Computed values

Task: estimate the r2SCAN molecular dynamics result for the W PKA in WS₂ (2H polytype (6 S neighbours), 150-atom box at 0 K on the r2SCAN+rVV10 lattice, knock-on velocity parallel to [1 -0.71 -0.29 -0.73], 24° from head-on at a bonded neighbour, clearing the S atom 2.2 Å ahead by 1.0 Å, single 18.8 eV knock-on run).
Answer: instantaneous KE of the primary recoil (t = 93.7 fs) 2.05 eV, instantaneous KE of the primary recoil (t = 143.96 fs) 0.84 eV, instantaneous KE of the primary recoil (t = 209.13 fs) 0.77 eV, instantaneous KE of the primary recoil (t = 313.54 fs) 0.23 eV, instantaneous KE of the primary recoil (t = 471.11 fs) 0.46 eV and instantaneous KE of the primary recoil (t = 704.22 fs) 0.08 eV